Computed values

compound, space group, system, method, "average C–Zn bond length (4 bonds of the defect C, 72-site supercell, single k-point) [Å]"
wurtzite ZnO, P63mc, "C on the O site, q = 0, point group Cs", HSE06 at r2SCAN's lattice, 2.024